cubic VCoRuAl in F-43m by DFT (r2SCAN) -> ħω_p 2.84 eV, rms Fermi velocity ⟨v_F²⟩^(1/2) 2.82 ×10⁵ m/s, figure of merit ρ0λ 17.5 ×10⁻¹⁶ Ω m²
monoclinic Ba2B2O5 in P2_1/c by DFT (r2SCAN) -> 46 component of the elastic stiffness tensor in Voigt notation -3.4 GPa
K2Fe2Br7 in P-1 by r²SCAN+U+rVV10 -> conduction-band density-of-states effective mass 17 mₑ, effective density of states in the conduction band at 300 K 1.7e+21 per cm³, gap to the next-higher conduction band in the same spin channel 0.00 eV, energy of the opposite-spin conduction band minimum above the CBM 1.54 eV, valence-band hole effective mass 36 mₑ, valence-band density-of-states effective mass 7.2 mₑ
monoclinic TlBS3 in P2_1/c by DFT (r2SCAN) -> hole effective mass at 11° from the a axis 0.96 mₑ, hole effective mass along the b axis 2.1 mₑ, m* of holes at 11° from the normal to (001) 2.9 mₑ